DFT results

Q: What does r2SCAN+U+rVV10 give for MnO(SeO4) [C2/c]?
A: The formation energy is -1.1 eV per atom.